Calculated properties

We ran r2SCAN on Σ3 (55-1)/(117)[1-10] ATGB in fcc Au (remark: not checked against measurements) and found that its ideal work of separation is 1.81 J/m2. When gaseous SiH3(dmp) (name: (3-dimethylaminopropyl)silane) is calculated with ωB97M-V//ωB97X-D3(BJ) (remark: not checked against measurements), the vertical IE is 8.42 eV and the adiabatic IE with rearrangement upon ionization is 7.71 eV.